{"formula": "orthorhombic antiperovskite Ca3GeO", "sg": "Pnma", "xc": "r2SCAN meta-GGA", "electronic permittivity": 12.95, "lowest optical vibration at Γ [cm⁻¹]": 27, "highest vibration at Γ, with the longitudinal shift [cm⁻¹]": 429, "mean frequency of the polar vibrations [cm⁻¹]": 136}
{"formula": "HoGeF7", "sg": "P2_1/c", "xc": "r2SCAN0", "density [g/cm³]": 5.41, "energy above competing phases [meV/atom]": -97}
{"formula": "Sr4TaO6", "sg": "I4/mcm", "xc": "r2SCAN meta-GGA", "formation energy [eV/atom]": -3.00}
{"formula": "KTlBaZn2Si2Te8", "sg": "P222", "case": "temperature: 300", "xc": "Boltzmann equation in r2SCAN", "mean lattice thermal conductivity in r2SCAN at 300 K [W/(m K)]": 0.36, "lattice thermal conductivity in its worst direction at 300 K by the Boltzmann equation in r2SCAN [W/(m K)]": 0.21, "ratio of the best direction's lattice thermal conductivity to the worst's at 300 K by the Boltzmann equation in r2SCAN": 2.92, "mean width of the phonons, as a share of their frequency, at 300 K by the Boltzmann equation in r2SCAN [%]": 6.11, "share of the lattice thermal conductivity that is tunnelling between modes at 300 K by the Boltzmann equation in r2SCAN [%]": 31.36}
{"formula": "MgZn2O3", "sg": "Immm", "case": "carriers: electrons", "xc": "a thermal average over PBEsol's bands (fitted to HSE06's)", "electrons' conductivity mass on HSE06's bands [mₑ]": 0.277}
{"formula": "Hf3TiPt4Sn4", "sg": "P-43m", "xc": "r2SCAN meta-GGA", "density [g/cm³]": 12.16, "energy above competing phases [meV/atom]": 6, "cohesive energy [eV/atom]": 6.00}
{"formula": "Y4C3", "sg": "I-43d", "case": "(310) surface", "xc": "r2SCAN meta-GGA", "remark": "may be polar", "surface energy [J/m2]": 1.43}
{"formula": "bcc SF6", "sg": "Im-3m", "xc": "optB86b-vdW", "density [g/cm³]": 2.46, "energy above competing phases [meV/atom]": 9, "measured": "SF6 (phase not stated): density = 2.863 g/cm³ (77.95 K)"}